Simulation summary

isolated Cu adatom on Cu(100) carrying one S atom per four surface atoms
functional: GGA-PBEsol
remark: not checked against measurements; the added element's arrangement is assumed
lowest-barrier direction's hop activation energy: 0.822 eV

single Ru atom adsorbed on a pseudomorphic Rh single layer on Ru(0001)
functional: r2SCAN+rVV10
remark: not checked against measurements; the added element's arrangement is assumed
lowest-barrier direction's hop activation energy: 0.198 eV

homoepitaxial Co adatom on Co(0001)
functional: RPBE
remark: the same calculation in r2SCAN+rVV10 missed its lab check on barriers
lowest-barrier direction's hop activation energy: 0.129 eV

single adatom of W on Mo(110) with one quarter of its top-layer sites taken by Sn
functional: RPBE
remark: not checked against measurements; the added element's arrangement is assumed
lowest-barrier direction's hop activation energy: 1.943 eV
activation energy for adatom exchange with a surface atom: 1.895 eV

isolated Al adatom on H-passivated Si(111) with one H per top-layer Si atom
functional: rev-vdW-DF2
remark: the same calculation in r2SCAN+rVV10 missed its lab check on barriers; the adatom is only metastable, as it can react with the surface
lowest-barrier direction's hop activation energy: 0.077 eV

a single Cu adatom on one layer of pseudomorphic Pt on W(110)
functional: RPBE
remark: not checked against measurements; the added element's arrangement is assumed
lowest-barrier direction's hop activation energy: 0.220 eV

single Cu atom adsorbed on Ta(110) at a biaxial strain of −3%
functional: GGA-PBEsol
remark: not checked against measurements
lowest-barrier direction's hop activation energy: 0.314 eV